Simulation summary

With DFT (PBEsol), we obtain for anti-CdCl2-type Cs2O (ε_biax = -3.6% in the (0001) plane) (remark: doubtful) a reciprocal of the direction-averaged inverse hole effective mass of 2.137 m₀ and a strain energy of 9.135 meV atom⁻¹. With DFT (PBEsol), we obtain for SnSiO4 in F-43m (remark: doubtful) a reciprocal of the direction-averaged inverse hole effective mass of 2.499 m₀. Calculations on WMo3S6Te2 in Imm2 (-1.5% biaxial strain in the (010) plane) with r2SCAN+rVV10 yield a reciprocal of the direction-averaged inverse hole effective mass of 1.952 m₀. Calculations on ordered PbZr0.5Ti0.5O3 in Pmm2 with SCAN (remark: doubtful) yield a reciprocal of the direction-averaged inverse hole effective mass of 0.538 m₀. With AM05, we obtain for CuLi2NaO2 in I4mm (remark: doubtful) a reciprocal of the direction-averaged inverse hole effective mass of 2.198 m₀. Calculations on ordered Sn0.2Si0.8C in R3m with WC (remark: doubtful: the gap is so narrow that the bands may be inverted) yield a reciprocal of the direction-averaged inverse hole effective mass of 0.566 m₀. With r2SCAN meta-GGA, we obtain for GeIn2O7Si in Cm (remark: doubtful) a reciprocal of the direction-averaged inverse hole effective mass of 2.207 m₀. Calculations on Mg2SnS4 in Pnma (+2.4% uniaxial strain along [010]) with DFT (PBE) yield a reciprocal of the direction-averaged inverse hole effective mass of 0.742 m₀, a strain energy of 2.348 meV atom⁻¹ and a uniaxial stress σ (positive in tension) of 1.425 GPa. Calculations on Bi2Cl2OSe in P-4m2 with PW91 yield a reciprocal of the direction-averaged inverse hole effective mass of 0.650 m₀. With DFT-LDA, we obtain for Na2O4W in Fd-3m a reciprocal of the direction-averaged inverse hole effective mass of 4.254 m₀. Calculations on layered perovskite O4Sr2Ti (8 GPa) with WC yield a reciprocal of the direction-averaged inverse hole effective mass of 1.357 m₀. With r2SCAN meta-GGA, we obtain for NbO6ScSr2 in I4/m (uniaxially strained by +3% along [100]) (remark: doubtful) a reciprocal of the direction-averaged inverse hole effective mass of 1.977 m₀. Calculations on InO3Sc in I4/mcm with DFT (PBE) yield a reciprocal of the direction-averaged inverse hole effective mass of 0.822 m₀. Calculations on Ca2HN in P-6m2 (6 GPa) with DFT-LDA yield a reciprocal of the direction-averaged inverse hole effective mass of 1.262 m₀. With r2SCAN meta-GGA, we obtain for Ga2InN7Sc2Y2 in Imm2 (biaxially strained by +2% in the (010) plane, cell otherwise fixed) a reciprocal of the direction-averaged inverse hole effective mass of 0.449 m₀ and an average in-plane stress (σ_xx + σ_yy)/2 (tensile > 0) of 8.438 GPa. Calculations on Hf2O6PbSr in P4/mmm with revPBE (remark: doubtful) yield a reciprocal of the direction-averaged inverse hole effective mass of 1.520 m₀. With DFT (PBEsol), we obtain for TiSnSi2O8 in Immm a reciprocal of the direction-averaged inverse hole effective mass of 1.597 m₀. Calculations on C5Si3Ti2 in R3m (uniaxially strained by +1.6% along [1-100]) with DFT (PBEsol) (remark: doubtful) yield a reciprocal of the direction-averaged inverse hole effective mass of 1.370 m₀. With r2SCAN meta-GGA, we obtain for In4AlAs5 in R3m a reciprocal of the direction-averaged inverse hole effective mass of 0.080 m₀. With DFT (PBE), we obtain for AsB4PSb2 in P3m1 a reciprocal of the direction-averaged inverse hole effective mass of 0.318 m₀. Calculations on BiO6Pb2Ta in Pmm2 with r2SCAN meta-GGA (remark: doubtful) yield a reciprocal of the direction-averaged inverse hole effective mass of 1.369 m₀. With DFT (PBE), we obtain for ScAlBi2 in R3m a reciprocal of the direction-averaged inverse hole effective mass of 0.228 m₀. With DFT (PBEsol), we obtain for Pb3SnTi2O9 in Cmmm (at 3 GPa) (remark: doubtful) a reciprocal of the direction-averaged inverse hole effective mass of 0.476 m₀. Calculations on K2HgF4 in I4/mmm with DFT (PBEsol) yield a reciprocal of the direction-averaged inverse hole effective mass of 0.845 m₀. Calculations on MgCd2Zn3O6 in C222 with PBEsol+D3 yield a reciprocal of the direction-averaged inverse hole effective mass of 0.361 m₀. With DFT-LDA, we obtain for ordered Sc0.5Ga0.5N in P3m1 (+5.4% shear deformation between [11-20] and [0001]) a reciprocal of the direction-averaged inverse hole effective mass of 0.953 m₀. Calculations on ordered MgSn0.5Ge0.5N2 in Pc (uniaxially strained by +2% along [001]) with DFT (PBE) yield a reciprocal of the direction-averaged inverse hole effective mass of 0.517 m₀. With WC, we obtain for CdF4Sr in P4/mmm (remark: doubtful) a reciprocal of the direction-averaged inverse hole effective mass of 1.931 m₀. Calculations on PbCdSSe in P3m1 (+1% uniaxial strain along [11-20]) with SCAN yield a reciprocal of the direction-averaged inverse hole effective mass of 0.511 m₀. Calculations on SiO2 in Cc (-3.6% uniaxial strain along [010]) with DFT (PBEsol) (remark: doubtful) yield a reciprocal of the direction-averaged inverse hole effective mass of 2.430 m₀. With DFT (PBEsol), we obtain for Li2O7W2 in P-1 (ε_biax = -1% in the (001) plane) (remark: doubtful) a reciprocal of the direction-averaged inverse hole effective mass of 4.533 m₀. With mBJ, we obtain for MgCdZn4O6 in P3m1 a reciprocal of the direction-averaged inverse hole effective mass of 1.393 m₀.